Simulation summary

HSE06 hybrid DFT gives CuYSe2 (201) (C2/m, No. 12) (top layer CuSe, then Y, from the bulk band edges) an ionization potential (IP) of 5.05 eV. r2SCAN meta-GGA predicts that GaZr (101) (I4_1/amd, No. 141) (top layer Ga, then Zr and Ga) has a surface formation energy of 2.16 J/m2. DD-RSH-CAM gives the point defect V(S) in ordered CdTe0.2S0.8 (I-4m2, No. 119) (4f site at (0, 0.5, 0.64)) an E(+2/0) - E_VBM of 0.99 eV and an E_CBM - E(+2/0) of 0.78 eV. r2SCAN+rVV10 gives a neutral Te vacancy in ZnAl2Te4 (I-4) (Te-rich) an E_form of 2.90 eV. HSE06 hybrid DFT gives InSb2S4F (001) (C2/m, No. 12) (top layer S, then In, from the bulk band edges) an ionization potential (IP) of 6.19 eV. r2SCAN meta-GGA predicts that PdSeO4 (11-1) (C2/c, No. 15) (top layer SeO2, then O, from the bulk band edges) has an ionization potential (IP) of 7.17 eV. r2SCAN with HSE06 band edges predicts that the point defect Sb(Ge) in 4H-Ge (P6_3/mmc, No. 194) (crystallographic site 4f, x/a = 1/3, y/b = 2/3, z/c = 0.16) has an E(+1/0) - E_VBM of 0.56 eV and an E_CBM - E(+1/0) of 0.01 eV. Experiment gives Ge (Fd-3m) a defect level below the conduction band of 9.6 meV (for Sb, donor, approximate). Experiment gives Ge (diamond, Fd-3m) a defect level below the conduction band of 0.0096 eV (for Sb, donor). r2SCAN+rVV10 with HSE06 band edges gives interstitial S in SrIn2S4 (Fddd) a number of unpaired electrons (q = +2) of 0.00, a number of unpaired electrons (q = +1) of 1, a number of unpaired electrons (q = 0) of 0.00 and a number of unpaired electrons (q = -2) of 0.00.